trigonal V2N (divanadium nitride) [No. 162], vacancy-mediated migration of Cd, on the V sublattice, in a pair with one V vacancy by r²SCAN => Bader charge on Cd at the saddle point 0.23 e, magnetic moment of Cd at the transition state 0 μB, saddle-point relaxation volume 7.4 Å3, minimum Cd-N distance at the transition state 2.21 Å, minimum Cd-V distance at the transition state 2.65 Å